DFT results

[RPBE//r²SCAN+rVV10] H-covered Ge(110) with one adatom bound to each topmost Ge, etch step (*Ge)(*GeH)2GeH + HF(g) + H2O(g) → (*Ge)(*GeH)2GeF + H2(g) + H2O(g) (HF replacing H, with H2O as the proton's relay), 1.36 nm² cell (remark: r2SCAN+rVV10 missed its lab check on barriers): intrinsic activation barrier (referenced to the adsorbed reactants) = 1.75 eV, energy of the transition state with respect to the infinitely separated reactants = 1.49 eV, reverse activation energy relative to the adsorbed products = 1.87 eV
[harmonic transition-state theory on r²SCAN+rVV10//rev-vdW-DF2] reaction Ni(CH2CCH2)(Cp)* → Ni(Cp)* + CH2CCH2* on Si-terminated NiSi2(111) (remark: the same calculation in rev-vdW-DF2 missed its lab check on barriers; the barrier may be far too high, as the path may not begin at the reactant's lowest pose): log10 of the rate constant of the forward reaction in s⁻¹ at 200 °C = 7.4, log10 of the rate constant of the forward reaction in s⁻¹ at 300 °C = 8.4, log10 of the rate constant of the forward reaction in s⁻¹ at 400 °C = 9.2, log10 of the site-normalized backward rate constant in s⁻¹ at unit coverages, 300 °C = 2.1
[r²SCAN+rVV10] noncrystalline SiO2 surface with 4.1 OH per 100 Å², etch step (*O)3SiF + NH3(g) → (*O)2SiF(NH2) + *OH (NH3 breaking the Si-O back bond), at the Si that starts bonded to F at 1.58, O at 1.60, O at 1.61 and O at 1.63 Å, whose 1.61 Å bond breaks, 1.45 nm² cell (remark: not checked against measurements; one patch of a glass that a learned potential made; one site of one small amorphous model; the reference surface relaxed to a lower form; the surface is metastable, as it has a lower form): binding energy of the reactant to the surface (negative if bound) = -0.70 eV, ΔE_rxn from isolated reactants to product = -0.68 eV, net energy change from non-interacting reactants to product at the preferred site among those tested = -0.74 eV
[ωB97X-D3(BJ)] gaseous TeCl(SMe)⁺, doublet, cation of: chloro(methanethiolato)tellurium: zero-point energy E_ZP = 1.109 eV, min. harmonic vib. freq. = 29 1/cm, highest normal-mode frequency (harmonic) = 3210 1/cm